Computed values

formula, symmetry, method, enthalpy of formation [eV atom⁻¹]
strontium zirconium tin oxide Sr3Zr2SnO9, Cmmm, DFT-r2SCAN, -3.19